Simulation summary

We ran r2SCAN+rVV10 on K2MnCr2Te6 in C2/m and found that its D(E_F) with spin-orbit interaction is 0.27 per eV per atom.